Computed values

r²SCAN+U gives HgMnTeO₆ in P-31c, #163 (remark: the magnetic order is undecided) a largest atomic moment of 2.63 μB, a magnetisation of 0.32 T and a lead of parallel spins over the best other order of 0.0 meV per magnetic atom.
r2SCAN gives Ti₁₇O₃₂ in I-4m2, #119 (remark: the magnetic order is undecided) a largest atomic moment of 0.53 μB, a magnetisation of 0.00 T, a size of the spin polarisation at Fermi level of 50 % and a lead of parallel spins over the best other order of 2 meV per magnetic atom.
r2SCAN predicts that La₇RhTi₇NbSb₈O₄₈ in P3, #143 (remark: the magnetic order is undecided) has a largest atomic moment of 2.26 μB, a magnetisation of 0.04 T and a lead of parallel spins over the best other order of 0.0 meV per magnetic atom.
r²SCAN+U predicts that Cu₂Ni₂TeO₆ in C2/m, #12 has a largest atomic moment of 1.68 μB, a magnetisation of 0.00 T and a lead of parallel spins over the best other order of -5 meV per magnetic atom.